DFT results

r²SCAN + SOC run on monoclinic ZnSnSbAs [Cc, no. 9], hole-type charge carriers (remark: The undoped crystal's own electrons and holes change the coefficient by 10 μV/K or more up to 10¹⁸ per cm³ at 300 K, up to 10¹⁹ at 600 K and up to 10¹⁹ at 900 K, and the second set's often at heavier doping and lower temperature too. Those values, of which some even have their sign reversed, hang on the gap, and on giving electrons and holes the same relaxation time. r2SCAN usually makes a gap too narrow. HSE06 gives these bands a gap of 0.45 eV) finished: Seebeck coefficient at 600 K (doping 1e+18 per cm³) = -15 μV/K, Seebeck coefficient at 600 K (doping 1e+19 per cm³) = 243 μV/K, Seebeck coefficient at 600 K (doping 1e+20 per cm³) = 138 μV/K, Seebeck coefficient at 600 K (doping 1e+21 per cm³) = 58 μV/K
r²SCAN + SOC run on orthorhombic HfP2S6 [Fdd2, no. 43], CB electrons finished: Seebeck coefficient at 600 K (doping 1e+18 per cm³) = -707 μV/K, Seebeck coefficient at 600 K (doping 1e+19 per cm³) = -508 μV/K, Seebeck coefficient at 600 K (doping 1e+20 per cm³) = -311 μV/K, Seebeck coefficient at 600 K (doping 1e+21 per cm³) = -119 μV/K
r²SCAN + SOC run on tetragonal SrBi2Ta2O9, hole-type charge carriers finished: Seebeck coefficient at 600 K (doping 1e+18 per cm³) = 813 μV/K, Seebeck coefficient at 600 K (doping 1e+19 per cm³) = 615 μV/K, Seebeck coefficient at 600 K (doping 1e+20 per cm³) = 416 μV/K, Seebeck coefficient at 600 K (doping 1e+21 per cm³) = 217 μV/K
r²SCAN + SOC run on perovskite SrTaO2N, CB electrons (remark: The undoped crystal's own electrons and holes change the coefficient by 10 μV/K or more up to 10¹⁸ per cm³ at 900 K, and the second set's often at heavier doping and lower temperature too. Those values hang on the gap, and on giving electrons and holes the same relaxation time. r2SCAN usually makes a gap too narrow. HSE06 gives these bands a gap of 1.94 eV) finished: Seebeck coefficient at 600 K (doping 1e+18 per cm³) = -640 μV/K, Seebeck coefficient at 600 K (doping 1e+19 per cm³) = -444 μV/K, Seebeck coefficient at 600 K (doping 1e+20 per cm³) = -262 μV/K, Seebeck coefficient at 600 K (doping 1e+21 per cm³) = -101 μV/K
HSE06 + SOC run on monoclinic Ba2SnTe2S2 [P2_1/m, no. 11], hole-type charge carriers finished: Seebeck coefficient at 600 K (doping 1e+18 per cm³) = 519 μV/K, Seebeck coefficient at 600 K (doping 1e+19 per cm³) = 324 μV/K, Seebeck coefficient at 600 K (doping 1e+20 per cm³) = 150 μV/K, Seebeck coefficient at 600 K (doping 1e+21 per cm³) = 39 μV/K
HSE06 + SOC run on tetragonal Ba5Bi2O2 [P4/mmm, no. 123], CB electrons finished: Seebeck coefficient at 600 K (doping 1e+18 per cm³) = -73 μV/K, Seebeck coefficient at 600 K (doping 1e+19 per cm³) = -206 μV/K, Seebeck coefficient at 600 K (doping 1e+20 per cm³) = -84 μV/K
r²SCAN + SOC run on hexagonal MoSeS [P-6m2, no. 187], hole-type charge carriers (remark: The undoped crystal's own electrons and holes change the coefficient by 10 μV/K or more up to 10¹⁸ per cm³ at 600 K and up to 10¹⁹ at 900 K, and the second set's often at heavier doping and lower temperature too. Those values hang on the gap, and on giving electrons and holes the same relaxation time. r2SCAN usually makes a gap too narrow. HSE06 gives these bands a gap of 0.97 eV) finished: Seebeck coefficient at 600 K (doping 1e+18 per cm³) = 529 μV/K, Seebeck coefficient at 600 K (doping 1e+19 per cm³) = 406 μV/K, Seebeck coefficient at 600 K (doping 1e+20 per cm³) = 223 μV/K, Seebeck coefficient at 600 K (doping 1e+21 per cm³) = 85 μV/K
r²SCAN + SOC run on orthorhombic Hf3O3N2 [Cmc2_1, no. 36], CB electrons finished: Seebeck coefficient at 600 K (doping 1e+18 per cm³) = -742 μV/K, Seebeck coefficient at 600 K (doping 1e+19 per cm³) = -543 μV/K, Seebeck coefficient at 600 K (doping 1e+20 per cm³) = -346 μV/K, Seebeck coefficient at 600 K (doping 1e+21 per cm³) = -157 μV/K